DFT results

- CeCu2Zn3 [P6/mmm]: r²SCAN+U divalent-to-trivalent valence transition energy -3.13 eV per ion, volumetric shrinkage −ΔV/V on valence change from 2+ to 3+ 4.5 %